Computed values

- rhombohedral TiCoPtAl [R3m, No. 160], neutral Pt-on-Co antisite, relative to the pure elements, supercell of 32 atoms: r2SCAN defect formation energy 0.0 eV
- tetragonal Mg2Sc2Cu [I4/mmm, No. 139], neutral vacancy on the Mg sublattice, 25-atom host supercell: r2SCAN average outward breathing displacement of the defect's nearest neighbours -0.016 Å, largest displacement of a host atom 0.104 Å